Formula; Space group; Method; Energy of formation [eV/atom]
AlCuTi2; P4/mmm; r²SCAN; -0.25
Cd2SrSb2; P-3m1; PBE; -0.52